1. Ru(0001), with a quarter layer of O in hcp hollows (2×2), surface Ru atom (bonded to 9 Ru, and to S of the adsorbate; 1.2 Å below the adsorbate-free surface's top heavy atom) beside intact adsorbed EtSH, coverage 0.99 per nm²: r2SCAN on r2SCAN+rVV10 geometries ground-state Bader charge of Ru 0.04 e, Ru Bader charge (core-hole state, incl. hole charge) -0.25 e